Calculated properties

gaseous W(CO)4(PMe3), name: tetracarbonyl(trimethylphosphine)tungsten by ωB97M-V without VV10//ωB97X-D3(BJ) (remark: not checked against measurements) => mean static electronic polarisability 26.6 Å³
gaseous S(NHMe)(NEtMe), name: (ethylmethylamido)(methylamido)sulfur by ωB97M-V without VV10//ωB97X-D3(BJ) (remark: not checked against measurements) => mean static electronic polarisability 13.6 Å³
gaseous ScH(NMe2)2, name: bis(dimethylamido)hydridoscandium by ωB97M-V without VV10//ωB97X-D3(BJ) (remark: not checked against measurements) => mean static electronic polarisability 16.9 Å³
gaseous PH2(hmds), name: (bis(trimethylsilyl)amino)phosphine by ωB97M-V without VV10//ωB97X-D3(BJ) (remark: not checked against measurements) => mean static electronic polarisability 23.1 Å³